Task: estimate the DFT-PBEsol result for Ag1 Mn4 O8 [No. 166] (+0.8% uniaxial strain parallel to [11$\bar{2}$0]) (remark: doubtful).
Answer: average DOS within approximately ±0.4 eV of the Fermi level 0.329 states/eV per atom and spin polarization near E$_F$ -95.58 %

Q: What does PET-OMat-S (machine-learned potential) give for ordered Na$_{0.5}$Li$_{0.5}$Mn$_2$S$_4$ [No. 216] (-1% (110) biaxial strain)?
A: The strain energy is 0.578 meV/atom and the average in-plane stress (tensile positive) is -0.466 GPa.

Q: What does B3PW91 give for Mo1 Se1 Te1 [No. 186]?
A: The calculated minimum direct band gap is 2.255 eV.

Q: What does PET-OMat-S (machine-learned potential) give for Na1 Nb1 O3 [No. 38] (-3% strain along [010], no Poisson relaxation)?
A: The strain energy is 8.090 meV/atom and the axial stress under uniaxial loading (tensile positive) is -6.857 GPa.

Q: What does MS2 give for Ag3 Li4 Na1 S4 [No. 215]?
A: The conduction-band effective mass is 0.23 m0.

Task: estimate the DFT-PBEsol result for K1 Se2 V1 [No. 160].
Answer: E$_{form}$ -0.86 eV/atom

Q: What does DFT-PBEsol give for O2 Sn1 [No. 152]?
A: The lattice parameter along the a axis is 5.227 Å, the c-axis length is 6.258 Å, the theoretical density is 5.071 g/cc and the mean nearest-neighbour distance is 1.957 Å.
As measured, O2 Sn1 (cassiterite, P42/mnm) has a density of 7 g/cm³ (synthetic).

Task: estimate the DFT-PBE result for Cd1 P2 Sr2 [No. 72].
Answer: cell volume per atom 27.6 Å^3/atom

Q: What does HSE06@PBE give for a freestanding sheet of Mo1 S1 Se1 (uniaxially strained in-plane by +0.8%, normal to a shortest lattice vector) (remark: doubtful)?
A: The IP is 6.12 eV.

Task: estimate the DFT-PBEsol result for Ga1 In1 N1 Sb1 [No. 156] (+1% (0001) biaxial strain).
Answer: cell volume per atom 21.7 Å^3/atom

Task: estimate the MACE-MPA-0 (machine-learned potential) result for Hf1 Nb1 O6 Sr2 [No. 83] (remark: without LO-TO splitting).
Answer: highest-frequency Γ mode without LO–TO splitting 673 cm⁻¹

Q: What does SevenNet-0 (machine-learned potential) give for ordered Ta$_{0.5}$Nb$_{0.5}$N [No. 156]?
A: The min. optical phonon freq. at Γ (imag. as negative) is 66.22 cm⁻¹.

Task: estimate the PET-OMat-S (machine-learned potential) result for K1 La1 O6 Sn2 [No. 123] (-1% (110) biaxial strain).
Answer: strain energy 2.505 meV/atom and average in-plane stress (tensile positive) -2.930 GPa

Task: estimate the r2SCAN+D3(BJ) result for Pt3 Se2 Te4 [No. 12] (ordered, space group C2/m, 44% unlike pairs).
Answer: theoretical density 9.858 g/cc, mean nearest-neighbour distance 2.620 Å, lattice parameter along the a axis 12.43 Å, b-axis lattice constant 3.950 Å, c-axis length 8.626 Å and conventional-cell β 94.31 deg

Q: What does PET-OMAD-S (machine-learned potential) give for Pt2GeSi [Pmn21] (+2.4% shear strain between [001] and [100])?
A: The strain energy is 2.377 meV/atom and the shear component of the stress tensor is 2.081 GPa.

Q: What does DFT-PBEsol give for CoTiNi2Ge4 [Pm] (+3% biaxial strain in the (100) plane)?
A: The perpendicular strain ε$_⊥$ along the (100) normal is -4.058 %.